According to GAM, silver aluminium oxide in No. 194 (ε$_{biax}$ = +1.5% in the (11$\bar{2}$0) plane) has an E$_{strain}$ of 5.255 meV per atom and an average in-plane stress (σ$_{xx}$ + σ$_{yy}$)/2 (tensile > 0) of 4.708 GPa.

According to PET-OMAD-S (machine-learned potential), Al2CO in P-4m2 (+1% biaxial strain in the (001) plane) has an E$_{strain}$ of 0.770 meV per atom and an average in-plane stress (σ$_{xx}$ + σ$_{yy}$)/2 (tensile > 0) of 1.295 GPa.

At the DFT (PBEsol) level, indium mononitride (uniaxial [11$\bar{2}$0] strain of -2.4%, laterally clamped) shows an E$_{strain}$ of 6.598 meV per atom and a uniaxial stress (tension positive) of -5.373 GPa.

At the GFN1-xTB (tight binding) level, orthorhombic nickel monosilicide in No. 62 (ε$_{biax}$ = +2% in the (100) plane) (remark: doubtful: it relaxed to a cell whose proportions differ from the given one's by over 8%) shows an E$_{strain}$ of 3.380 meV per atom and an average in-plane stress (σ$_{xx}$ + σ$_{yy}$)/2 (tensile > 0) of 1.292 GPa.

According to MEAM (force field), PdAl$_{2}$ in No. 225 (ε$_{biax}$ = +1.2% in the (001) plane) has an E$_{strain}$ of 1.564 meV per atom and an average in-plane stress (σ$_{xx}$ + σ$_{yy}$)/2 (tensile > 0) of 1.333 GPa.

According to DFT (r2SCAN), Ga4BAs5 in R3m (+1% uniaxial strain along [11-20], other dimensions held) has an E$_{strain}$ of 0.948 meV per atom and a uniaxial stress (tension positive) of 1.431 GPa.

At the PET-OMAD-S (machine-learned potential) level, BaMgAl in No. 139 (uniaxial [110] strain of +2%, laterally clamped) shows an E$_{strain}$ of 1.715 meV per atom and a uniaxial stress (tension positive) of 0.869 GPa.

According to BEEF-vdW, HfSn$_{2}$Se$_{6}$ in No. 148 (uniaxial [11$\bar{2}$0] strain of +3.6%, laterally clamped) has an E$_{strain}$ of 8.604 meV per atom and a uniaxial stress (tension positive) of 2.515 GPa.

At the EAM (force field) level, D019 WCo3 in P63/mmc (-1% biaxial strain in the (0001) plane) shows an E$_{strain}$ of 3.168 meV per atom and an average in-plane stress (σ$_{xx}$ + σ$_{yy}$)/2 (tensile > 0) of -4.299 GPa.

According to PET-OMat-S (machine-learned potential), GeSi2 in P3m1 (+2.4% uniaxial strain along [0001], other dimensions held) has an E$_{strain}$ of 6.309 meV per atom and a uniaxial stress (tension positive) of 3.851 GPa.

At the DFT (r2SCAN) level, Cs$_{2}$RbTlCl$_{4}$ in No. 139 (+2% [001] uniaxial strain) shows an E$_{strain}$ of 1.591 meV per atom and a uniaxial stress (tension positive) of 0.623 GPa.

At the r2SCAN+rVV10 level, PbSnSeTe in No. 38 (ε$_{biax}$ = +1% in the (010) plane) shows an E$_{strain}$ of 1.004 meV per atom and an average in-plane stress (σ$_{xx}$ + σ$_{yy}$)/2 (tensile > 0) of 0.560 GPa.

At the r2SCAN+D3(BJ)-ATM level, CdSnZn$_{2}$Te$_{4}$ in No. 82 (uniaxial [001] strain of +1.5%, laterally clamped) shows an E$_{strain}$ of 1.063 meV per atom and a uniaxial stress (tension positive) of 0.671 GPa.

At the r2SCAN-L level, BeZnS$_{2}$ in No. 160 (ε$_{biax}$ = +0.8% in the (0001) plane) shows an E$_{strain}$ of 0.982 meV per atom and an average in-plane stress (σ$_{xx}$ + σ$_{yy}$)/2 (tensile > 0) of 1.373 GPa.

At the EAM (force field) level, Ta2Co in I4/mcm (+2% biaxial strain in the (110) plane) shows an E$_{strain}$ of 9.487 meV per atom and an average in-plane stress (σ$_{xx}$ + σ$_{yy}$)/2 (tensile > 0) of 4.738 GPa.

According to CHGNet 0.3.0 (machine-learned potential), aluminium orthovanadate in No. 216 (ε$_{biax}$ = +2% in the (001) plane) has an E$_{strain}$ of 2.682 meV per atom and an average in-plane stress (σ$_{xx}$ + σ$_{yy}$)/2 (tensile > 0) of 1.011 GPa.

At the optB86b-vdW level, SbS2 in C2/m (+1% biaxial strain in the (001) plane) shows an E$_{strain}$ of 1.176 meV per atom and an average in-plane stress (σ$_{xx}$ + σ$_{yy}$)/2 (tensile > 0) of 0.848 GPa.

According to r2SCAN+D3(BJ), zinc-blende gallium mononitride (ε$_{biax}$ = -2% in the (110) plane) has an E$_{strain}$ of 12.28 meV per atom and an average in-plane stress (σ$_{xx}$ + σ$_{yy}$)/2 (tensile > 0) of -8.702 GPa.

According to DFT (LDA), SnZnS$_{2}$ in No. 160 (ε$_{biax}$ = +0.75% in the (0001) plane) has an E$_{strain}$ of 0.796 meV per atom and an average in-plane stress (σ$_{xx}$ + σ$_{yy}$)/2 (tensile > 0) of 0.890 GPa.

At the DFT (PBEsol) level, NaLi$_{2}$BiBr$_{6}$ in No. 148 (ε$_{biax}$ = +1.5% in the (0001) plane) shows an E$_{strain}$ of 1.484 meV per atom and an average in-plane stress (σ$_{xx}$ + σ$_{yy}$)/2 (tensile > 0) of 0.537 GPa.

At the DFT (LDA) level, Mo$_{4}$STe$_{7}$ in No. 156 (-3% [0001] uniaxial strain) shows an E$_{strain}$ of 4.655 meV per atom and a uniaxial stress (tension positive) of -2.155 GPa.

At the DFT (PBEsol) level, BaO2 in Cmcm (-3.6% uniaxial strain along [010], other dimensions held) shows an E$_{strain}$ of 3.155 meV per atom and a uniaxial stress (tension positive) of -1.402 GPa.

At the vdW-DF3-opt1 level, CsHF in No. 12 (+0.75% [100] uniaxial strain) shows an E$_{strain}$ of 0.139 meV per atom and a uniaxial stress (tension positive) of 0.311 GPa.

At the AM05 level, Al3B3As4Sb2 in P3m1 (+1.5% biaxial strain in the (0001) plane, other dimensions held) (remark: doubtful: the k-mesh, or the interpolation on it, may be too coarse) shows an E$_{strain}$ of 3.658 meV per atom and an average in-plane stress (σ$_{xx}$ + σ$_{yy}$)/2 (tensile > 0) of 2.119 GPa.

According to DFT (LDA), GaAl$_{3}$N$_{3}$P in No. 8 (ε$_{biax}$ = -3% in the (010) plane) has an E$_{strain}$ of 19.96 meV per atom and an average in-plane stress (σ$_{xx}$ + σ$_{yy}$)/2 (tensile > 0) of -8.729 GPa.

At the hybrid DFT (HSE06) level, hcp Ru in P63/mmc (+3% uniaxial strain along [0001]) (remark: doubtful) shows an E$_{strain}$ of 23.12 meV per atom.

At the DFT (r2SCAN) level, orthorhombic bismuth metasilicate in No. 36 (-2% [100] uniaxial strain) shows an E$_{strain}$ of 1.743 meV per atom and a uniaxial stress (tension positive) of -1.964 GPa.

At the PBEsol+D3 level, Ag$_{2}$GaBO$_{4}$ in No. 82 (ε$_{biax}$ = +1.5% in the (001) plane) shows an E$_{strain}$ of 1.704 meV per atom and an average in-plane stress (σ$_{xx}$ + σ$_{yy}$)/2 (tensile > 0) of 1.587 GPa.

According to SevenNet-0+D3(BJ) (machine-learned potential), 3R-MoS2 in R3m (+3% uniaxial strain along [11-20]) has an E$_{strain}$ of 6.795 meV per atom and a uniaxial stress (tension positive) of 4.177 GPa.

According to DFT (r2SCAN), In$_{3}$Al$_{2}$P$_{2}$Sb$_{3}$ in No. 160 (ε$_{biax}$ = -3% in the (0001) plane) has an E$_{strain}$ of 20.82 meV per atom and an average in-plane stress (σ$_{xx}$ + σ$_{yy}$)/2 (tensile > 0) of -4.001 GPa.

According to DFT (PBEsol), InGa$_{2}$N$_{3}$ in No. 119 (uniaxial [001] strain of +3%, laterally clamped) has an E$_{strain}$ of 8.064 meV per atom and a uniaxial stress (tension positive) of 6.888 GPa.

According to DFT (PBEsol), Cd$_{3}$Hg$_{2}$SeTe$_{4}$ in No. 160 (ε$_{biax}$ = -0.8% in the (10$\bar{1}$0) plane) has an E$_{strain}$ of 0.800 meV per atom and an average in-plane stress (σ$_{xx}$ + σ$_{yy}$)/2 (tensile > 0) of -0.494 GPa.